Calculated properties

crystal, space group, system, functional, result
Ge1 S4 Se4 V4, F-43m, -, DFT (r2SCAN), density 4.58 g/cm³; energy above competing phases 9 meV/atom; cohesive energy 4.39 eV/atom
PtTe2, P-3m1, "double counting: fixed, bands: pbesol, kelvin: 600", PBEsol+DMFT at 600 K with a fixed double counting, "magnetic ions' share of the states at the poorer edge of the gap by DMFT, taken as 0 if there is no gap or a wide band sets it 0.00 %"